DFT results

Crystal & Case & Method & Remark & Adsorption energy (negative if bound) [eV] \\
\hline
SiH$_{4}$/rutile SnO$_{2}$(110), hydroxylated (terminal OH: 4.7 nm⁻², bridging OH: 4.7 nm⁻²) & coverage 0.78 per nm², intact & RPBE-D3//r²SCAN+rVV10 & not checked against measurements; depends on the slab's thickness & -0.22 \\
α-cristobalite SiO$_{2}$(101) with 4.9 Si-CH$_{3}$ per nm² and adsorbed H$_{2}$S & coverage 0.61 per nm², intact & RPA@PBEsol//r²SCAN+rVV10 & not checked against measurements & -0.16 \\